[GGA-PBEsol] In5SbP2S3 in Pmm2: reflectance at 589 nm = 33.63 %, refractive index at 589 nm = 3.693, extinction coefficient at 589 nm = 0.482, refractive index at 193 nm = 1.296, extinction coefficient at 193 nm = 2.094
[r²SCAN] PtPdNi2Si2 in #99, Pd(Si)^0 (next to 4 Ni, 4 Pd and 1 Pt), 24-atom cell: density of states within about 0.4 eV of the Fermi level = 0.475 states/eV per atom
[GGA-PBEsol] Sc2Cu2In(101) in #127, 12.3 Å film: density of states within about 0.2 eV of the Fermi level = 0.818 states/eV per atom
[r²SCAN] Ba2In3Ga4Sn in #21, Zn(Ga) (site 2 of 3), 1 in 12: lattice constant a = 6.880 Å, lattice constant b = 6.889 Å, lattice constant c = 11.18 Å, mean distance from the doped site to its 4 nearest neighbours = 2.777 Å, change in volume per atom = -0.301 %
[r2SCAN+D3(BJ)-ATM] Hf2Pt2S3Se5, As(S) (site 1 of 3) in a sheet, 1 in 9: electron affinity = 5.2 eV
[PBEsol+DMFT] SrAgVTe3(010) in #11, 8.4 Å film: computed band gap = 0.0 eV
[MS-B86bl] SrLa3Ti4O12 in Pmm2, neutral La vacancy (site 1 of 3), 40-atom cell: density of states within about 0.4 eV of the Fermi level = 0.273 states/eV per atom
[r²SCAN] Ba4Au3Zn in #25, Ga(Zn), 1 in 4: lattice constant a = 4.574 Å, lattice constant b = 4.888 Å, lattice constant c = 12.25 Å, mean distance from the doped site to its 2 nearest neighbours = 2.896 Å, change in volume per atom = -0.049 %